Simulation summary

RPBE//rev-vdW-DF2 gives the reaction Al(acac)(CH3)* → Al(CH3)* + acac* on Al/Cu-terminated θ-CuAl2(101) (acac: acetylacetonate) (remark: a much lower path may exist; DFT didn't follow the whole path) an activation barrier from the adsorbed reactant of 0.96 eV.

RPBE//rev-vdW-DF2 predicts that the reaction Ni(iPr-dad)2* → Ni(CH3CH(CH3)NCHCHNC(CH3)CH3)(iPr-dad)* + H* on Ni/Si-terminated NiSi(010) (axes b < a < c) (iPr-dad: 1,4-diisopropyl-1,4-diazabutadiene) (remark: may include a sideways shift of the top layer, which this method favours) has an activation barrier from the adsorbed reactant of 1.51 eV and an energy of the transition state relative to the gas-phase reactant of 0.55 eV.

rev-vdW-DF2 predicts that the reaction Rh(EtCp)(chd)* → Rh(cyclo[CH2CHCHCHCHCH])(EtCp)* + H* on Rh(111) precovered with 7.6 O per nm² (1.57 nm² cell, chd: 1,3-cyclohexadiene) (remark: this method missed its lab check on clean surfaces' barriers; the layer rearranges into a lower form than its reference; includes a transfer of charge that depends on the cell, and is probably overstated; the layer has a lower arrangement that the search missed; counts from the reactant's rearranged layer; the top may be too high, as its layer is in a higher form than the reactant's; the search may have missed a lower arrangement of the layer) has an activation barrier from the adsorbed reactant of 0.29 eV.

r²SCAN+rVV10//rev-vdW-DF2 predicts that scission of surface-bound IrCl(CO)₃ into surface-bound IrCl(CO)₂ and CO on Ir(111) predosed with O to 7.8 atoms/nm² (surface cell area 1.03 nm²) (remark: the same calculation in rev-vdW-DF2 missed its lab check on clean surfaces' barriers; the layer rearranges into a higher form than its reference, and a lower one may exist) has an activation barrier from the adsorbed reactant of 0.37 eV, an energy of the transition state relative to the gas-phase reactant of -2.15 eV and an energy of the transition state less that on the clean surface, both relative to the gas of 1.78 eV.

RPBE//rev-vdW-DF2 predicts that MoCl₄(ads) → MoCl₃(ads) + Cl(ads) on Si-terminated Mo₃Si(110), N(CH₃)₂-precovered at 3.7 nm⁻² (surface cell area 1.35 nm²) (remark: the layer rearranges into a higher form than its reference, and a lower one may exist; the search may have missed a lower arrangement of the layer) has an activation barrier from the adsorbed reactant of 0.75 eV, an energy of the transition state relative to the gas-phase reactant of 0.59 eV and an energy of the transition state less that on the clean surface, both relative to the gas of 1.85 eV.

optB88-vdW//rev-vdW-DF2 predicts that the reaction N2H4* → 2 NH2* on Ru(10-15) precovered with 1.2 dmpd per nm² (1.69 nm² cell, dmpd: 2,4-dimethylpentadienyl) (remark: the same calculation in rev-vdW-DF2 missed its lab check on clean surfaces' barriers) has an activation barrier from the adsorbed reactant of 0.35 eV and a reverse activation barrier from the separately adsorbed products of 2.79 eV.

optB88-vdW//rev-vdW-DF2 predicts that the reaction MoO2(acac)2* → MoO2(acac)* + acac* on Mo(110) precovered with 4.6 H per nm² (1.75 nm² cell, acac: acetylacetonate) (remark: the same calculation in rev-vdW-DF2 missed its lab check on clean surfaces' barriers; an adsorbed state may be short-lived; the barrier may be too high, as the path starts above the reactants' lowest state; only an estimate, as no saddle converged; further bonds break past the saddle) has an activation barrier from the adsorbed reactant of 1.06 eV.

r²SCAN+rVV10//rev-vdW-DF2 predicts that the reaction Co(EtCp)2* → Co(cyclo[C(CHCH3)CHCHCHCH])(EtCp)* + H* on Si-terminated CoSi2(111) precovered with 5.4 Cl per nm² (surface cell area 1.49 nm²) (remark: the same calculation in rev-vdW-DF2 missed its lab check on clean surfaces' barriers; includes a transfer of charge that depends on the cell, and is probably overstated) has an activation barrier from the adsorbed reactant of 1.35 eV.

rev-vdW-DF2 gives the reaction Ti(N(CH3)2)2Cl2* → Ti(N(CH3)2)Cl2* + N(CH3)2* on Al-terminated Al3Ti(110) precovered with 2.9 N(CH3)2 per nm² (1.4 nm² cell) (remark: this method missed its lab check on clean surfaces' barriers; the layer rearranges into a higher form than its reference, and a lower one may exist) an activation barrier from the adsorbed reactant of 1.10 eV, an energy of the transition state relative to the gas-phase reactant of 0.45 eV and an energy of the transition state less that on the clean surface, both relative to the gas of 1.97 eV.

r²SCAN+rVV10//rev-vdW-DF2 predicts that the reaction CoH(PF₃)₄* → CoH(PF₃)₃* + PF₃* on the Co/Si termination of CoSi(100) precovered by I at 3.8 per nm² (surface cell area 1.56 nm²) (remark: the same calculation in rev-vdW-DF2 missed its lab check on clean surfaces' barriers; the search may have missed a lower arrangement of the layer; the slab's lower magnetic state isn't used) has an activation barrier from the adsorbed reactant of 1.53 eV and an energy of the transition state relative to the gas-phase reactant of 0.63 eV.

rev-vdW-DF2 predicts that the reaction SiHCl3* → SiCl3* + H* on Si-terminated tetragonal MoSi2(112) precovered with 3.6 (Cp) per nm² (surface cell area 1.65 nm²) (remark: this method missed its lab check on clean surfaces' barriers; the barrier may be too high, as the path starts above the reactants' lowest state; the layer rearranges into a higher form than its reference, and a lower one may exist; the search may have missed a lower arrangement of the layer; the barrier may be too low, as DFT didn't follow the whole path) has an activation barrier from the adsorbed reactant of 1.73 eV and an energy of the transition state relative to the gas-phase reactant of 1.39 eV.

optB88-vdW//rev-vdW-DF2 predicts that the reaction HfNCl3* → HfCl3* + N* on Hf/N-terminated HfN(100) (remark: the same calculation in rev-vdW-DF2 missed its lab check; the saddle has no imaginary mode on a rigid slab; the barrier may be too low, as DFT didn't follow the whole path) has an activation barrier from the adsorbed reactant of 3.76 eV.

rev-vdW-DF2 predicts that the reaction SiH3CH3* → SiH2CH3* + H* on Si-terminated TaSi2(10-12) precovered with 15.7 F per nm² (1.53 nm² cell) (remark: this method missed its lab check on clean surfaces' barriers; the surface itself rearranges; the layer rearranges into a lower form than its reference; the layer has a lower arrangement that the search missed; counts from the reactant's rearranged layer; the search may have missed a lower arrangement of the layer; may include a further rebuilding of the surface) has an activation barrier from the adsorbed reactant of 0.51 eV.

rev-vdW-DF2 gives C₂H₆* → C₂H₅* + H* on the Al-terminated D0₂₃ ZrAl₃(110) surface (remark: this method missed its lab check) an activation barrier from the adsorbed reactant of 1.33 eV and an energy of the transition state relative to the gas-phase reactant of 1.12 eV.

optB88-vdW//rev-vdW-DF2 gives AlHCl_ads → AlCl_ads + H_ads on aluminum-terminated NiAl(100) (remark: the same calculation in rev-vdW-DF2 missed its lab check) an activation barrier from the adsorbed reactant of 0.36 eV.

rev-vdW-DF2 predicts that the bond-breaking step that turns adsorbed CCHCHCHC into adsorbed CCHCHCC plus hydrogen adatom on Al/Ru-terminated RuAl(110) (remark: this method missed its lab check) has an activation barrier from the adsorbed reactant of 1.29 eV.

optB88-vdW//rev-vdW-DF2 gives the reaction Al(CH3)2* → Al(CH3)* + CH3* on Al/Cu-terminated η2-CuAl(001) (axes b < c < a) (remark: the same calculation in rev-vdW-DF2 missed its lab check) an activation barrier from the adsorbed reactant of 0.32 eV.

rev-vdW-DF2 predicts that the reaction IrF6* → IrF5* + F* on Si-terminated IrSi(011) (axes b < a < c) precovered with 3.8 N(CH3)2 per nm² (surface cell area 1.57 nm²) (remark: this method missed its lab check on clean surfaces' barriers; the layer rearranges into a higher form than its reference, and a lower one may exist) has an activation barrier from the adsorbed reactant of 0.43 eV.